Simulation summary

We ran DFT (r2SCAN) on IrPt [#166] and found that its G is 140 GPa and its elastic modulus (E) is 367 GPa.
When CaCu2Ge2 [#139] is calculated with DFT (r2SCAN), the G is 46 GPa and the elastic modulus (E) is 117 GPa.
We ran DFT-PBEsol on BaAl4 [#139] and found that its G is 36 GPa and its elastic modulus (E) is 88 GPa.
When euclase (BeAlSiO4(OH)) is calculated with DFT (r2SCAN), the G is 101 GPa and the elastic modulus (E) is 249 GPa.
We ran DFT (r2SCAN) on ordered ScMg0.75Zn0.25 [#123] and found that its G is 32 GPa and its elastic modulus (E) is 80 GPa.
When HfFeAl5 [P4/mmm] is calculated with DFT (r2SCAN), the G is 82 GPa and the elastic modulus (E) is 197 GPa.
When LiSr2Si3 [#70] is calculated with DFT (r2SCAN), the G is 38 GPa and the elastic modulus (E) is 90 GPa.
We ran DFT (r2SCAN) on LuZr2N3 [#12] and found that its G is 169 GPa and its elastic modulus (E) is 410 GPa.
We ran DFT (r2SCAN) on Zr5AlSn3 [P63/mcm] and found that its G is 73 GPa and its elastic modulus (E) is 181 GPa.
When Pt3Sb4Se2 [#157] is calculated with r2SCAN+rVV10, the G is 27 GPa and the elastic modulus (E) is 73 GPa.
When Sc5MgIn3 [P63/mcm] is calculated with DFT (r2SCAN), the G is 46 GPa and the elastic modulus (E) is 113 GPa.
When Ag2GeTe2Se [#36] is calculated with r2SCAN+rVV10, the G is 13 GPa and the elastic modulus (E) is 35 GPa.
When Co17Ni12 [I-43m] is calculated with DFT (r2SCAN), the G is 63 GPa and the elastic modulus (E) is 172 GPa.
When In2SnSe [I-42d] is calculated with r2SCAN+rVV10, the G is 17 GPa and the elastic modulus (E) is 45 GPa.
We ran DFT (r2SCAN) on Mn2Fe21B6 [#225] and found that its G is 82 GPa and its elastic modulus (E) is 210 GPa.
When Li3BaAg [#11] is calculated with r2SCAN+rVV10, the G is 6 GPa and the elastic modulus (E) is 17 GPa.
We ran DFT (r2SCAN) on RuCuZn2 [#225] and found that its G is 62 GPa and its elastic modulus (E) is 167 GPa.
We ran DFT (r2SCAN) on HoRh2Si2 [#139] and found that its G is 97 GPa and its elastic modulus (E) is 244 GPa.
When NdIr2Al2 [#129] is calculated with DFT (r2SCAN), the G is 46 GPa and the elastic modulus (E) is 126 GPa.
We ran DFT (r2SCAN) on Ga16Sn7OsO32 [#8] and found that its G is 30 GPa and its elastic modulus (E) is 78 GPa.
When Ta5Ge [#65] is calculated with DFT (r2SCAN), the G is 64 GPa and the elastic modulus (E) is 175 GPa.
When Y3Mg2Os [P4/mmm] is calculated with DFT (r2SCAN), the G is 31 GPa and the elastic modulus (E) is 79 GPa.
When La2Zn5Sn [#38] is calculated with r2SCAN+rVV10, the G is 42 GPa and the elastic modulus (E) is 105 GPa.
We ran DFT (r2SCAN) on Hf3Ni4As4 [#6] and found that its G is 70 GPa and its elastic modulus (E) is 183 GPa.
When In2AlN3 [I-4m2] is calculated with r2SCAN+rVV10, the G is 71 GPa and the elastic modulus (E) is 187 GPa.
We ran DFT (r2SCAN) on Ti6PtAu [#200] and found that its G is 74 GPa and its elastic modulus (E) is 191 GPa.
When Sc5TaC4 [C2] is calculated with DFT (r2SCAN), the G is 99 GPa and the elastic modulus (E) is 236 GPa.
We ran DFT (r2SCAN) on NaAuSn [#44] and found that its G is 17 GPa and its elastic modulus (E) is 45 GPa.
When Sc3Ga [#194] is calculated with DFT (r2SCAN), the G is 42 GPa and the elastic modulus (E) is 105 GPa.
We ran r2SCAN+rVV10 on TiGe [Cmcm] and found that its G is 71 GPa and its elastic modulus (E) is 182 GPa.
When zinc phosphorus trisulfide [#12] is calculated with r2SCAN+rVV10, the G is 21 GPa and the elastic modulus (E) is 52 GPa.
We ran DFT (r2SCAN) on RbScHBP2O9 [#2] and found that its G is 35 GPa and its elastic modulus (E) is 89 GPa.